DFT results

crystal & symmetry & case & functional & remark & ε$_{zz}$ (z normal to the (0001) plane) [%] \\
\hline
Hg1 Mg1 S3 Zn1 & P3m1 & biaxially strained by -0.8% in the (0001) plane & DFT-PBEsol & - & 0.661 \\
RuAu4 & R-3m & +1.5% biaxial strain in the (0001) plane & DFT-PBE & - & -1.780 \\
As7 Ga1 In6 & R3m & biaxially strained by +0.5% in the (0001) plane & DFT-PBE & - & -0.287 \\
C1 Si3 & P3m1 & biaxially strained by +2.4% in the (0001) plane & DFT (r2SCAN) & - & -0.659 \\
Li2TaNbO6 & R3 & -1.5% biaxial strain in the (0001) plane & DFT-PBE & - & 0.895 \\
Mo1 S3 Te1 W1 & P3m1 & biaxially strained by +3% in the (0001) plane & PBE+D3(BJ) & - & -1.044 \\
Sb2 Se2 Te1 & R$\bar{3}$m & biaxially strained by +2% in the (0001) plane & PBE+D3(BJ) & - & -2.229 \\
Hf1 Mo1 N3 Zr1 & P3m1 & biaxially strained by -1.2% in the (0001) plane & DFT (LDA) & - & 0.863 \\
ordered MoSe$_{1.5}$Te$_{0.5}$ & P3m1 & biaxially strained by -1% in the (0001) plane & PBE+D3(BJ) & - & 0.423 \\
YNb3C3 & P-6m2 & -1.5% biaxial strain in the (0001) plane & DFT-PBE & - & 1.238 \\
Hf3 P2 S3 & P$\bar{6}$2m & biaxially strained by +1% in the (0001) plane & DFT-PBE & - & -0.496 \\
Co1 Te1 & P6$_3$/mmc & biaxially strained by +0.75% in the (0001) plane & DFT-PBE & - & -0.571 \\
wurtzite BP & P63mc & -0.5% biaxial strain in the (0001) plane & DFT (r2SCAN) & - & 0.042 \\
S5 Sn2 Te3 W2 & P3m1 & biaxially strained by -1% in the (0001) plane & r2SCAN+D3(BJ) & - & 0.503 \\
ordered In$_{0.5}$Ga$_{0.5}$N & P3m1 & biaxially strained by +0.75% in the (0001) plane & DFT (LDA) & - & -0.458 \\
S1 Se3 Ta1 W1 & P3m1 & biaxially strained by +1.5% in the (0001) plane & PBE+D3(BJ) & - & -0.432 \\
Co6 Ge2 Mg1 Si4 & P3m1 & biaxially strained by +1% in the (0001) plane & DFT-PBEsol & - & -0.387 \\
shandite (Ni$_3$Pb$_2$S$_2$) & - & biaxially strained by +3% in the (0001) plane & DFT (r2SCAN) & - & -2.223 \\
ordered Sn$_{0.25}$Si$_{0.75}$C & P3m1 & biaxially strained by +1% in the (0001) plane & DFT-PBEsol & - & -0.259 \\
Ge2 Pb1 Sn1 Te5 & P3m1 & biaxially strained by -1% in the (0001) plane & rev-vdW-DF2 & - & 1.225 \\
C1 Hf1 Se1 Zr1 & R3m & biaxially strained by +2.4% in the (0001) plane & DFT-PBEsol & - & -1.644 \\
CdHgZn3S5 & R3m & -1.6% biaxial strain in the (0001) plane & DFT (r2SCAN) & - & 1.150 \\
In2SeS & P-3m1 & -4.5% biaxial strain in the (0001) plane & PBE+D3(BJ) & - & 2.807 \\
O3-NaRhO$_2$ & - & biaxially strained by +3% in the (0001) plane & DFT-PBEsol & - & -2.564 \\
Ag2 Nb1 O6 Ta1 & R3 & biaxially strained by +3.6% in the (0001) plane & DFT-PBEsol & - & -3.761 \\
Ga3Al2As4Sb & R3m & +1.6% biaxial strain in the (0001) plane & DFT-PBEsol & - & -0.783 \\
MgCdZn2O4 & P3m1 & -1.5% biaxial strain in the (0001) plane & DFT-PBEsol & - & 1.475 \\
Co2Ni2Cu & R3m & +1.5% biaxial strain in the (0001) plane & DFT (LDA) & doubtful & -0.923 \\
Co8 Ta1 Ti2 W1 & R3m & biaxially strained by +1% in the (0001) plane & DFT-PBE & - & -0.656 \\
Mo6PbS8 & R-3 & -1.2% biaxial strain in the (0001) plane & DFT-PBEsol & - & 0.657 \\
low quartz (SiO$_2$) & - & biaxially strained by +2% in the (0001) plane & DFT-PBE & - & -0.422 \\
K3 O1 S2 & P3 & biaxially strained by -1.6% in the (0001) plane & DFT-PBE & - & 1.254 \\